Relaxed structures from a DFT study of interstitial H in amorphous In-Al oxide (In:Al = 2:1)

They can include metastable forms and reference structures, such as a clean host or a free molecule. Learned potentials proposed many of the starting structures, and made any amorphous part.

A periodic cell (Al20HIn40O90, charge +1), relaxed in HSE06:
151
Lattice="12.325 0 0 0 12.325 0 0 0 12.325" pbc="T T T"
O 9.811 7.574 0.028
O 10.46 2.342 0.236
O 4.395 9.318 0.176
O 1.892 10.832 0.247
O 8.696 12.313 0.238
O 3.062 2.949 0.28
O 11.66 9.748 0.281
In 4.865 5.374 0.375
In 1.789 4.772 0.577
In 2.546 8.496 0.615
O 12.267 5.724 0.72
Al 9.615 3.881 0.849
Al 5.774 8.406 0.832
In 4.742 2.088 1.108
O 7.975 3.073 1.053
O 6.812 9.871 1.101
O 3.118 6.425 1.173
O 3.909 12.286 1.196
Al 11.325 1.128 1.259
O 0.645 1.786 1.482
O 8.825 5.505 1.485
Al 9.361 7.229 1.74
O 11.586 11.78 1.922
In 8.213 1.093 1.979
O 9.655 9.386 2.048
Al 11.24 10.053 2.028
In 5.72 11.509 2.042
O 5.326 4.411 2.204
O 6.116 1.23 2.341
O 10.701 4.002 2.311
In 2.462 11.257 2.335
O 5.28 7.769 2.397
O 7.808 7.8 2.378
Al 11.835 5.361 2.544
O 2.46 9.17 2.545
Al 8.003 9.645 2.539
O 1.216 4.488 2.632
In 7.395 4.581 2.579
O 10.132 1.334 2.737
O 10.793 6.872 2.759
O 7.714 11.476 2.934
O 3.564 2.379 3.017
In 1.467 2.42 3.274
In 3.557 7.096 3.264
O 12.263 9.749 3.424
Al 4.333 3.912 3.578
O 1.595 0.142 3.714
Al 6.538 7.652 3.699
O 1.57 7.076 3.752
O 4.47 11.38 3.766
O 8.051 3.005 3.868
In 11.531 12.284 3.972
In 10.196 3.057 4.087
O 3.385 5.217 4.104
Al 1.245 8.778 4.141
O 6.991 9.367 4.093
O 6.927 5.948 4.152
O 12.058 1.97 4.388
O 12.029 5.268 4.435
In 4.556 1.082 4.494
Al 1.541 5.331 4.482
O 9.926 11.138 4.648
O 5.249 3.122 4.796
In 10.779 6.933 4.866
O 5.031 7.737 4.956
O 2.528 9.722 5.089
In 7.922 11.087 5.095
Al 6.893 2.701 5.159
In 4.723 9.811 5.241
O 1.82 3.45 5.259
O 9.406 5.28 5.315
O 6.535 0.985 5.392
O 0.134 8.33 5.614
Al 7.692 5.475 5.651
O 9.538 8.42 5.679
In 1.981 11.63 5.665
In 11.046 9.89 5.854
O 12.264 11.717 5.964
O 3.253 0.899 6.109
O 10.283 2.538 6.201
O 1.992 6.003 6.158
O 7.284 3.917 6.341
O 6.173 10.906 6.328
In 0.278 2.288 6.359
In 2.894 4.306 6.877
O 7.253 6.632 6.883
In 10.399 4.593 7.041
In 5.174 7.027 6.986
O 8.364 12.105 6.995
Al 6.522 0.267 7.056
O 10.918 6.632 7.239
O 4.764 5.002 7.335
In 0.67 7.066 7.286
O 4.36 9.122 7.322
O 0.004 4.039 7.386
In 8.994 7.677 7.587
In 9.128 1.706 7.754
O 2.183 11.261 7.8
O 7.057 1.791 7.926
O 10.94 10.204 7.937
O 0.791 1.213 8.042
O 7.832 9.266 8.147
O 5.109 0.01 8.233
In 6.333 3.82 8.241
In 3.071 0.948 8.294
Al 3.007 9.801 8.305
In 12.32 11.692 8.358
O 9.146 3.765 8.457
O 1.674 8.623 8.51
O 2.507 3.164 8.577
In 5.918 10.152 8.585
In 9.114 10.851 8.715
O 1.493 5.991 8.946
O 5.019 7.144 9.133
O 10.18 0.505 9.163
O 4.995 2.575 9.324
In 0.542 4.17 9.316
O 8.757 6.657 9.472
O 7.317 11.55 9.552
O 3.958 10.173 9.736
Al 9.119 4.896 9.815
In 3.114 6.84 9.847
In 6.205 0.987 9.908
O 10.993 5.038 9.871
O 7.098 4.715 10.016
Al 0.738 8.843 10.018
In 6.835 6.944 10.203
O 0.493 10.585 10.183
O 11.52 8.129 10.398
In 3.52 3.27 10.499
O 2.867 0.87 10.553
O 6.438 9.115 10.594
O 7.842 2.053 10.671
O 9.357 10.124 10.784
H 5.511 9.117 10.896
In 9.678 1.11 11.1
O 1.129 3.558 11.147
O 3.451 5.253 11.137
O 1.892 8.029 11.092
In 11.177 6.3 11.422
Al 7.42 3.52 11.547
O 9.065 4.396 11.512
Al 10.427 9.007 11.532
In 3.785 11.331 11.495
In 7.529 10.862 11.575
O 5.735 12.157 11.654
O 11.966 0.373 11.811
In 1.383 1.625 11.885
Al 0.277 11.06 11.879
O 5.669 3.484 12.018
O 6.097 6.939 12.184

A periodic cell (Al20HIn40O90, charge +1), relaxed in r2SCAN:
151
Lattice="12.325 0 0 0 12.325 0 0 0 12.325" pbc="T T T"
O 9.838 7.547 0.055
O 4.194 9.417 0.076
O 1.751 11.501 0.061
O 3.077 2.818 0.243
O 8.636 0.048 0.28
O 10.443 2.385 0.279
In 4.845 5.311 0.328
O 11.818 9.728 0.326
In 1.758 4.647 0.521
Al 5.751 8.572 0.46
O 12.271 5.708 0.68
In 2.508 8.329 0.673
In 4.817 1.875 0.924
Al 9.611 3.886 0.867
O 7.95 3.074 1.039
O 3.102 6.352 1.18
O 6.726 9.97 1.213
Al 11.316 1.153 1.273
O 3.896 12.138 1.386
O 0.642 1.806 1.458
O 8.786 5.476 1.508
Al 9.363 7.131 1.726
O 9.629 9.7 1.855
O 11.792 11.804 1.978
In 8.171 1.111 2.066
Al 11.279 10.101 2.05
O 5.303 4.459 2.189
In 2.078 11.429 2.175
O 10.706 4.037 2.33
O 5.311 7.892 2.255
In 5.669 11.444 2.327
O 6.062 1.224 2.431
O 2.136 9.356 2.395
Al 11.87 5.381 2.522
O 7.975 7.888 2.472
Al 8.024 9.726 2.531
O 1.238 4.506 2.607
In 7.341 4.536 2.573
O 10.154 1.314 2.743
O 10.821 6.909 2.725
O 3.544 2.359 2.977
O 7.74 11.529 3.046
In 3.71 7.017 3.24
In 1.462 2.454 3.266
Al 4.323 3.867 3.511
Al 6.556 7.696 3.593
O 12.12 9.721 3.563
O 1.704 7.118 3.704
O 1.561 0.225 3.786
O 8.036 2.935 3.842
In 11.517 0.036 4.038
O 4.446 11.419 4.014
In 10.178 3.115 4.115
O 3.419 5.179 4.123
O 6.935 5.981 4.096
Al 1.249 8.787 4.107
O 6.912 9.419 4.072
O 12.038 2.058 4.4
O 12.091 5.345 4.408
In 4.522 1.133 4.489
Al 1.592 5.38 4.477
O 9.948 11.204 4.723
O 5.243 3.148 4.788
In 10.764 6.949 4.851
O 5.059 7.704 4.925
O 2.525 9.677 5.09
Al 6.882 2.68 5.162
O 1.839 3.466 5.24
O 9.423 5.231 5.243
In 7.962 11.031 5.163
In 4.766 9.774 5.26
O 6.521 0.972 5.428
Al 7.702 5.496 5.596
O 0.156 8.253 5.606
In 2.062 11.623 5.643
O 9.498 8.469 5.667
In 11.107 9.871 5.812
O -0.001 11.721 6.01
O 3.234 0.982 6.149
O 10.275 2.525 6.232
O 2.074 6.008 6.172
O 7.28 3.94 6.293
In 0.323 2.321 6.37
O 6.24 10.831 6.409
In 3.028 4.266 6.782
O 7.303 6.652 6.851
In 5.223 7.046 7.009
Al 6.524 0.239 7.065
In 10.361 4.586 7.065
O 8.355 12.046 7.099
O 10.877 6.631 7.198
O 0.007 4.117 7.326
In 0.659 6.983 7.276
O 4.383 9.129 7.338
O 4.811 5.047 7.421
In 9.027 7.699 7.605
In 9.14 1.68 7.779
O 2.244 11.272 7.806
O 7.065 1.77 7.92
O 10.914 10.155 7.913
O 0.769 1.256 8.092
Al 2.97 9.754 8.216
In 3.086 0.987 8.281
In 6.429 3.843 8.252
In 12.285 11.704 8.304
O 5.157 12.238 8.285
O 9.016 3.787 8.422
O 7.815 9.18 8.393
O 2.504 3.226 8.53
O 1.659 8.608 8.462
In 5.975 10.16 8.615
In 9.138 10.84 8.806
O 1.376 6.029 9.045
O 10.206 0.48 9.165
O 4.987 2.565 9.196
O 5.044 7.283 9.179
In 0.562 4.099 9.278
O 8.81 6.674 9.493
Al 9.075 4.899 9.809
O 10.963 4.964 9.774
In 3.131 6.743 9.807
O 3.924 10.11 9.79
O 7.304 11.5 9.762
In 6.248 1.029 9.909
O 7.116 4.759 10.05
Al 0.751 8.809 9.993
O 0.456 10.56 10.123
In 6.916 7.118 10.278
O 2.883 0.901 10.44
O 11.561 8.083 10.447
H 4.077 9.379 10.427
In 3.544 3.185 10.475
O 7.91 2.116 10.618
O 9.582 10.203 10.855
O 2.002 8.104 11.039
In 9.697 1.115 11.131
O 1.072 3.445 11.13
O 3.364 5.173 11.133
O 6.579 9.065 11.119
In 11.141 6.211 11.359
Al 7.432 3.551 11.541
O 9.099 4.45 11.531
Al 10.524 8.976 11.624
In 3.779 11.479 11.625
O 5.509 0.329 11.741
In 7.709 10.745 11.716
O 11.742 0.388 11.791
Al 0.15 11.121 11.762
In 1.379 1.494 11.862
O 5.668 3.452 11.955
O 6.025 6.873 12.18

A periodic cell (Al20HIn40O90, charge +1), relaxed in HSE06:
151
Lattice="12.325 0 0 0 12.325 0 0 0 12.325" pbc="T T T"
O 4.229 9.406 0.041
O 9.856 7.564 0.059
O 1.752 11.519 0.068
O 3.073 2.804 0.248
O 8.617 0.029 0.255
O 10.425 2.377 0.285
In 4.824 5.277 0.345
O 11.809 9.749 0.317
In 1.746 4.625 0.548
Al 5.779 8.556 0.472
O 12.261 5.673 0.702
In 2.582 8.304 0.671
In 4.819 1.861 0.898
Al 9.594 3.883 0.873
O 7.948 3.071 1.056
O 3.094 6.323 1.192
O 6.719 9.991 1.222
Al 11.307 1.156 1.278
O 3.911 12.106 1.377
O 0.626 1.82 1.463
O 8.78 5.484 1.496
Al 9.356 7.141 1.724
O 9.628 9.685 1.878
In 8.167 1.096 2.025
Al 11.274 10.103 2.038
O 11.76 11.811 1.971
O 5.307 4.476 2.217
In 2.112 11.402 2.171
O 5.292 7.9 2.269
In 5.678 11.453 2.324
O 6.073 1.218 2.388
O 10.674 4.026 2.352
O 7.945 7.892 2.432
O 2.137 9.344 2.357
Al 11.844 5.364 2.537
Al 8.017 9.728 2.533
O 1.219 4.483 2.623
In 7.345 4.551 2.578
O 10.127 1.299 2.742
O 10.799 6.896 2.733
O 3.539 2.348 2.997
O 7.743 11.533 3.05
In 1.458 2.434 3.279
In 3.719 6.993 3.259
Al 4.316 3.858 3.516
O 12.135 9.729 3.536
Al 6.555 7.705 3.589
O 1.719 7.121 3.699
O 1.571 0.2 3.76
O 8.028 2.99 3.871
O 4.483 11.431 4.016
In 11.536 12.317 4.029
In 10.162 3.045 4.1
O 3.401 5.164 4.124
O 6.949 6.002 4.096
Al 1.255 8.789 4.087
O 6.939 9.413 4.079
O 12.034 2.008 4.406
O 12.081 5.354 4.407
In 4.533 1.139 4.502
Al 1.577 5.378 4.464
O 9.954 11.205 4.75
O 5.235 3.15 4.794
In 10.766 6.95 4.853
O 5.058 7.712 4.933
O 2.549 9.682 5.05
Al 6.876 2.723 5.179
In 4.778 9.775 5.243
In 7.966 11.069 5.151
O 1.817 3.45 5.258
O 9.413 5.282 5.286
O 6.531 1.009 5.419
Al 7.696 5.526 5.607
O 0.161 8.267 5.593
In 2.076 11.609 5.622
O 9.528 8.451 5.688
In 11.104 9.862 5.821
O 0.03 11.66 5.98
O 3.247 0.944 6.144
O 10.254 2.541 6.214
O 2.028 6.004 6.157
O 7.248 3.984 6.32
In 0.297 2.322 6.369
O 6.239 10.868 6.372
In 2.964 4.292 6.81
O 7.286 6.689 6.85
Al 6.532 0.284 7.05
In 10.365 4.603 7.049
In 5.223 7.047 7.016
O 8.342 12.084 7.096
O 10.9 6.64 7.23
In 0.664 7.02 7.272
O 4.412 9.138 7.334
O 12.3 4.072 7.374
O 4.763 5.062 7.417
In 9.021 7.698 7.612
In 9.131 1.717 7.785
O 2.266 11.25 7.798
O 7.059 1.811 7.918
O 10.918 10.196 7.911
O 0.776 1.201 8.029
Al 3.004 9.748 8.233
In 3.06 0.987 8.266
In 6.367 3.856 8.259
O 7.85 9.237 8.338
In 0.029 11.649 8.273
O 5.176 12.264 8.26
O 9.076 3.795 8.434
O 2.478 3.21 8.528
O 1.678 8.617 8.474
In 6.01 10.208 8.523
In 9.146 10.884 8.799
O 1.43 6.022 8.998
O 10.15 0.516 9.18
O 4.97 2.572 9.223
O 5.042 7.263 9.185
In 0.551 4.145 9.305
O 8.777 6.67 9.485
Al 9.084 4.903 9.815
O 10.973 4.994 9.836
In 3.151 6.721 9.832
O 3.969 10.121 9.784
O 7.279 11.478 9.778
In 6.244 1.027 9.896
O 7.109 4.745 10.033
Al 0.787 8.806 10.016
O 0.483 10.555 10.133
In 6.894 7.069 10.307
O 2.835 0.902 10.42
H 4.146 9.395 10.416
In 3.498 3.164 10.472
O 11.599 8.078 10.465
O 7.886 2.104 10.632
O 9.604 10.201 10.83
O 2.029 8.082 11.05
In 9.678 1.124 11.136
O 1.084 3.447 11.132
O 3.359 5.147 11.139
O 6.678 8.987 11.19
In 11.152 6.23 11.404
Al 7.423 3.545 11.54
O 9.075 4.436 11.532
Al 10.543 8.982 11.606
In 3.766 11.481 11.615
O 5.439 0.378 11.701
In 7.744 10.697 11.705
O 11.745 0.4 11.786
Al 0.153 11.134 11.763
In 1.361 1.495 11.872
O 5.675 3.458 11.983
O 5.969 6.845 12.185

A periodic cell (Al20HIn40O90, charge +1), relaxed in r2SCAN:
151
Lattice="12.325 0 0 0 12.325 0 0 0 12.325" pbc="T T T"
O 9.831 7.534 0.06
O 3.059 2.86 0.199
O 8.665 0.072 0.289
O 10.509 2.398 0.284
In 4.867 5.306 0.311
O 4.241 9.466 0.27
O 11.818 9.723 0.309
In 1.78 4.684 0.483
Al 5.786 8.583 0.488
O 12.273 5.708 0.667
In 2.591 8.318 0.673
In 4.76 1.829 0.859
Al 9.639 3.875 0.885
O 7.986 3.06 1.054
O 3.134 6.367 1.209
O 6.767 9.974 1.218
Al 11.322 1.117 1.26
O 3.801 12.181 1.323
O 0.744 1.616 1.463
O 8.788 5.454 1.524
Al 9.356 7.111 1.728
O 9.63 9.737 1.84
Al 11.288 10.054 2.05
In 1.833 11.81 1.993
O 11.825 11.761 2.017
In 8.149 1.112 2.075
O 5.285 4.55 2.236
In 5.609 11.44 2.214
O 10.73 4.027 2.347
O 5.338 7.924 2.308
O 2.213 9.607 2.325
O 6.012 1.215 2.393
Al 11.881 5.386 2.505
O 7.99 7.902 2.465
O 1.251 4.506 2.571
In 7.331 4.519 2.578
Al 8.043 9.751 2.558
O 10.168 1.296 2.723
O 10.813 6.894 2.722
H 3.098 9.753 2.7
O 3.518 2.347 2.957
O 7.694 11.557 3.027
In 1.444 2.495 3.292
In 3.818 6.927 3.283
Al 4.321 3.826 3.506
O 12.145 9.588 3.516
Al 6.611 7.716 3.63
O 1.788 7.169 3.669
O 1.522 0.275 3.831
O 8.025 2.889 3.835
O 4.48 11.341 3.959
In 11.452 0.068 4.071
In 10.152 3.142 4.141
O 6.987 5.986 4.104
O 6.99 9.423 4.108
O 3.419 5.13 4.164
Al 1.206 8.733 4.253
In 4.528 1.068 4.44
O 12.005 2.095 4.404
O 12.131 5.385 4.379
Al 1.608 5.406 4.485
O 9.897 11.162 4.661
O 5.242 3.089 4.768
In 10.755 6.914 4.857
O 5.12 7.701 4.951
O 2.544 9.656 5.031
In 7.886 11.134 5.144
Al 6.876 2.635 5.17
O 9.452 5.166 5.239
O 1.83 3.474 5.251
In 4.795 9.771 5.324
O 6.531 0.92 5.43
Al 7.728 5.468 5.603
In 2.035 11.583 5.609
O 0.141 8.246 5.671
O 9.486 8.398 5.662
In 11.028 9.846 5.795
O 12.277 11.657 5.969
O 3.243 0.918 6.103
O 2.067 6.031 6.166
O 10.278 2.517 6.268
O 7.286 3.91 6.273
In 0.324 2.346 6.374
O 6.219 10.829 6.458
In 3.061 4.295 6.767
O 7.35 6.595 6.889
In 5.274 7.071 7.044
Al 6.485 0.208 7.111
In 10.351 4.579 7.117
O 8.351 12.043 7.099
O 10.873 6.619 7.212
O 0.013 4.154 7.312
In 0.661 6.964 7.325
O 4.343 9.088 7.346
O 4.85 5.06 7.389
In 9.028 7.709 7.638
In 9.119 1.663 7.789
O 2.163 11.237 7.75
O 7.054 1.766 7.917
O 10.836 10.13 7.886
O 0.737 1.231 8.06
In 3.061 0.921 8.242
In 12.238 11.673 8.248
In 6.48 3.875 8.26
Al 2.986 9.79 8.29
O 5.109 12.315 8.306
O 8.963 3.799 8.436
O 7.746 9.138 8.44
O 2.509 3.202 8.476
O 1.689 8.584 8.511
In 9.072 10.823 8.798
In 5.869 10.068 8.873
O 1.441 6.02 9.059
O 10.188 0.468 9.173
O 5.106 7.272 9.197
O 5.068 2.683 9.27
In 0.58 4.117 9.257
O 8.849 6.685 9.535
O 10.963 4.95 9.747
Al 9.07 4.903 9.831
In 3.162 6.866 9.828
O 3.908 10.178 9.754
O 7.277 11.512 9.77
In 6.214 1.049 9.918
Al 0.737 8.796 10.005
O 7.139 4.788 10.102
O 0.384 10.537 10.061
In 6.951 7.136 10.306
O 2.898 0.968 10.391
In 3.516 3.229 10.419
O 11.542 8.065 10.438
O 7.904 2.122 10.63
O 9.57 10.193 10.852
In 9.699 1.144 11.129
O 1.034 3.462 11.118
O 3.365 5.225 11.126
O 1.943 8.096 11.104
O 6.569 9.097 11.12
In 11.125 6.194 11.348
O 9.141 4.44 11.548
In 3.784 11.348 11.517
Al 7.446 3.554 11.564
Al 10.507 8.96 11.619
O 5.501 0.265 11.74
In 7.721 10.779 11.731
Al 0.107 11.101 11.688
O 11.715 0.37 11.802
In 1.371 1.5 11.764
O 5.699 3.455 12.024
O 6.045 6.891 12.21
O 1.725 11.5 12.235

A periodic cell (Al20HIn40O90, charge +1), relaxed in HSE06:
151
Lattice="12.325 0 0 0 12.325 0 0 0 12.325" pbc="T T T"
O 9.856 7.557 0.072
O 3.055 2.84 0.2
O 4.298 9.438 0.209
O 8.637 0.052 0.275
O 10.496 2.387 0.293
In 4.832 5.261 0.33
O 11.817 9.743 0.302
In 1.761 4.652 0.507
Al 5.84 8.555 0.519
O 12.263 5.677 0.691
In 2.683 8.292 0.664
In 4.757 1.807 0.835
Al 9.625 3.869 0.89
O 7.988 3.053 1.072
O 3.119 6.337 1.225
Al 11.327 1.113 1.263
O 6.747 10.015 1.252
O 3.813 12.148 1.322
O 0.743 1.617 1.462
O 8.776 5.463 1.51
Al 9.343 7.119 1.726
O 9.631 9.747 1.874
Al 11.294 10.05 2.043
In 1.845 11.8 1.971
O 11.832 11.758 2.019
In 8.148 1.095 2.053
In 5.606 11.453 2.237
O 5.287 4.558 2.262
O 5.318 7.929 2.324
O 2.22 9.608 2.254
O 6.02 1.209 2.356
O 10.698 4.019 2.366
O 7.959 7.92 2.423
Al 11.855 5.372 2.52
O 1.228 4.476 2.586
In 7.332 4.527 2.574
Al 8.035 9.769 2.566
O 10.158 1.274 2.723
O 10.783 6.882 2.735
H 3.045 9.729 2.745
O 3.516 2.338 2.981
O 7.699 11.569 3.06
In 1.443 2.473 3.306
In 3.817 6.908 3.297
Al 4.315 3.822 3.513
O 12.151 9.57 3.497
Al 6.608 7.723 3.625
O 1.796 7.166 3.672
O 1.538 0.259 3.805
O 8.021 2.931 3.853
O 4.511 11.364 3.989
In 11.472 0.036 4.064
In 10.14 3.088 4.131
O 7.007 6.004 4.093
O 7.007 9.418 4.128
O 3.4 5.12 4.165
Al 1.193 8.716 4.254
O 12.002 2.056 4.413
O 12.12 5.395 4.378
In 4.533 1.085 4.46
Al 1.592 5.396 4.479
O 9.909 11.176 4.705
O 5.238 3.097 4.774
In 10.746 6.913 4.861
O 5.118 7.699 4.952
O 2.561 9.653 4.963
Al 6.874 2.678 5.18
In 7.901 11.151 5.154
O 1.806 3.467 5.266
O 9.445 5.195 5.262
In 4.814 9.763 5.296
O 6.538 0.96 5.418
Al 7.725 5.495 5.602
In 2.06 11.564 5.575
O 0.14 8.254 5.676
O 9.507 8.39 5.684
In 11.025 9.838 5.806
O 12.32 11.592 5.929
O 3.243 0.894 6.097
O 2.022 6.022 6.162
O 10.256 2.532 6.252
O 7.263 3.952 6.291
In 0.3 2.351 6.377
O 6.21 10.867 6.449
In 3.009 4.313 6.789
O 7.332 6.631 6.873
In 5.267 7.061 7.047
Al 6.503 0.278 7.086
In 10.345 4.596 7.1
O 8.335 12.084 7.099
O 10.88 6.627 7.235
In 0.655 6.986 7.33
O 4.36 9.086 7.315
O 12.298 4.11 7.364
O 4.813 5.063 7.372
In 9.005 7.715 7.646
O 2.194 11.207 7.726
In 9.119 1.704 7.803
O 7.059 1.816 7.913
O 10.839 10.182 7.881
O 0.743 1.174 7.996
In 3.035 0.919 8.22
In 12.318 11.611 8.206
O 5.13 0.039 8.268
In 6.437 3.895 8.266
Al 3.018 9.772 8.296
O 9.008 3.814 8.447
O 7.77 9.213 8.384
O 2.481 3.201 8.473
O 1.706 8.587 8.518
In 5.894 10.192 8.673
In 9.083 10.873 8.801
O 1.465 6.022 9.033
O 10.129 0.509 9.196
O 5.093 7.227 9.196
O 5.064 2.702 9.297
In 0.562 4.16 9.29
O 8.803 6.689 9.523
O 3.99 10.208 9.709
Al 9.074 4.917 9.839
O 10.967 4.991 9.806
In 3.175 6.823 9.85
O 7.251 11.495 9.794
In 6.214 1.059 9.908
Al 0.777 8.789 10.027
O 7.134 4.777 10.091
O 0.415 10.528 10.061
O 2.849 0.991 10.347
In 6.914 7.094 10.339
In 3.478 3.201 10.409
O 11.584 8.059 10.46
O 7.885 2.114 10.645
O 9.612 10.209 10.831
In 9.676 1.148 11.147
O 1.027 3.457 11.125
O 3.339 5.187 11.139
O 1.991 8.088 11.108
O 6.747 8.981 11.262
In 11.136 6.214 11.395
In 3.806 11.318 11.507
Al 7.438 3.551 11.564
O 9.118 4.425 11.551
Al 10.53 8.97 11.602
O 5.423 0.319 11.692
In 7.762 10.725 11.727
Al 0.115 11.111 11.679
O 11.718 0.374 11.804
In 1.36 1.495 11.761
O 5.708 3.453 12.055
O 5.971 6.846 12.219
O 1.739 11.524 12.212

A periodic cell (Al20HIn40O90, charge -1), relaxed in r2SCAN:
151
Lattice="12.325 0 0 0 12.325 0 0 0 12.325" pbc="T T T"
O 1.757 11.52 0.006
O 9.861 7.529 0.082
O 3.078 2.852 0.247
O 8.644 0.06 0.306
O 10.46 2.397 0.266
In 4.834 5.294 0.286
O 4.195 9.422 0.256
O 11.819 9.742 0.333
In 1.778 4.613 0.543
Al 5.744 8.554 0.468
O 0.013 5.733 0.711
In 2.52 8.303 0.746
Al 9.596 3.89 0.836
In 4.782 1.814 0.859
O 7.939 3.083 0.977
O 3.117 6.318 1.211
O 6.744 9.947 1.217
Al 11.349 1.146 1.25
O 3.853 12.13 1.347
O 0.676 1.812 1.48
O 8.777 5.465 1.519
Al 9.366 7.104 1.741
O 9.642 9.758 1.845
O 11.874 11.789 2.014
In 8.14 1.144 2.058
Al 11.3 10.1 2.07
In 2.013 11.487 2.135
O 5.234 4.522 2.199
O 5.323 7.866 2.25
O 10.74 4.048 2.271
In 5.62 11.409 2.279
O 6.029 1.183 2.367
O 1.991 9.407 2.369
In 7.275 4.545 2.528
Al 11.89 5.387 2.532
O 8.012 7.911 2.483
Al 8.044 9.754 2.539
O 10.185 1.276 2.69
O 1.259 4.494 2.658
O 10.835 6.909 2.717
O 7.727 11.551 3.016
O 3.566 2.347 3.072
In 1.474 2.44 3.345
In 3.79 6.895 3.276
O 8.006 2.936 3.629
Al 4.416 3.812 3.586
Al 6.561 7.737 3.576
O 12.059 9.654 3.606
O 1.771 7.106 3.712
O 1.523 0.252 3.802
In 10.137 3.06 3.98
O 6.869 6.015 4.033
O 4.485 11.441 4.023
In 11.525 0.064 4.076
Al 1.266 8.783 4.092
O 6.926 9.442 4.056
O 3.45 5.091 4.253
O 12.082 5.364 4.404
In 4.737 1.142 4.524
O 11.958 2.092 4.54
Al 1.578 5.375 4.498
O 5.516 3.095 4.725
O 9.942 11.246 4.734
In 10.772 6.979 4.852
O 5.055 7.718 4.913
O 2.556 9.676 5.021
In 7.932 11.136 5.139
O 9.333 5.362 5.157
Al 7.303 2.666 5.273
O 1.815 3.407 5.314
In 4.787 9.786 5.29
O 6.729 0.94 5.446
Al 7.62 5.614 5.553
O 0.179 8.248 5.63
In 2.142 11.617 5.612
O 9.521 8.494 5.674
O 9.211 2.575 5.819
In 11.114 9.888 5.801
O 0.065 11.67 5.996
O 3.341 0.965 6.141
O 1.977 5.965 6.203
O 7.193 4.117 6.312
O 6.242 10.841 6.395
In 0.447 2.201 6.495
In 3.077 4.288 6.751
O 7.275 6.805 6.778
In 10.173 4.518 6.889
In 5.21 7.097 7.042
Al 6.591 0.192 7.114
H 11.05 1.376 7.088
O 10.837 6.563 7.174
O 8.386 11.952 7.164
O 12.065 3.931 7.335
In 0.613 7.011 7.313
O 4.378 9.098 7.338
O 4.804 5.094 7.45
In 9.023 7.721 7.598
In 9.28 1.565 7.706
O 2.267 11.214 7.726
O 7.149 1.757 7.928
O 10.914 10.134 7.911
O 0.989 1.157 8.214
In 6.438 3.814 8.239
In 3.183 0.856 8.295
Al 3.03 9.772 8.3
In 12.272 11.707 8.285
O 5.209 12.253 8.303
O 9.086 3.728 8.44
O 2.425 3.339 8.49
O 1.718 8.589 8.536
O 7.767 9.13 8.487
In 5.902 10.077 8.898
In 9.123 10.784 8.851
O 1.314 6.072 9.083
O 4.957 2.57 9.16
In 0.51 4.133 9.234
O 5.052 7.278 9.21
O 10.202 0.364 9.277
O 8.807 6.653 9.46
Al 9.12 4.888 9.789
O 10.984 4.988 9.839
In 3.1 6.84 9.827
O 3.935 10.19 9.763
O 7.306 11.502 9.805
In 6.242 1.038 9.911
O 7.123 4.745 10.023
Al 0.76 8.816 10.033
O 0.446 10.561 10.117
In 6.926 7.118 10.264
In 3.462 3.215 10.398
O 2.954 0.956 10.46
O 11.547 8.108 10.459
O 7.887 2.11 10.635
O 9.537 10.161 10.901
In 9.675 1.121 11.143
O 1.09 3.437 11.095
O 3.354 5.205 11.101
O 1.936 8.079 11.135
O 6.543 9.081 11.114
In 11.211 6.237 11.39
Al 7.423 3.56 11.518
O 9.088 4.465 11.516
In 3.798 11.324 11.55
O 5.517 0.254 11.735
Al 10.516 8.976 11.664
O 11.75 0.388 11.834
In 7.688 10.773 11.752
Al 0.151 11.123 11.751
In 1.417 1.482 11.855
O 5.66 3.444 11.944
O 6.052 6.858 12.182
